Computed values

crystal & space group & system & theory & remark & result \\
\hline
monoclinic FeV$_2$S$_4$ & C2/m & - & DFT-PBEsol & - & bulk modulus 125 GPa \\
BaSrScFeO₆ & #216 & at the lattice parameters of BaSrScTiO₆ & r²SCAN+rVV10 & - & net magnetic moment 0.30 μB per atom \\
trigonal GaIn$_3$N$_3$As & P3m1 & - & PET-MAD-S 1.6 (machine-learned potential) & - & volume 17.0 Å³ per atom \\
orthorhombic LiLa$_2$O$_3$H & Immm & - & DFT-r2SCAN & - & volume 12.4 Å³ per atom \\
CrIrTe & Cmcm & - & DFT (LDA) & - & density of states within about 0.2 eV of the Fermi level 0.412 states/eV per atom \\
cubic CoN & F$\bar{4}$3m & -2% biaxial strain in the (110) plane & DFT-r2SCAN & - & density of states within about 0.2 eV of the Fermi level 0.698 states/eV per atom; mean Fermi velocity 5.023 10⁵ m/s; energy relative to the unstrained cell 5.996 meV/atom; mean in-plane stress, positive in tension -5.092 GPa \\
monoclinic ordered Sc$_3$Bi$_2$Se$_{0.5}$S$_{0.5}$ & C2 & - & DFT-r2SCAN & - & mean distance from the Bi site to its 6 nearest neighbours 2.959 Å \\
monoclinic Te$_2$O$_2$SeS & Pm & +2% biaxial strain in the (001) plane, other dimensions held & rev-vdW-DF2 & doubtful: it relaxed to a cell whose proportions differ from the given one's by over 8% & computed band gap 1.07 eV \\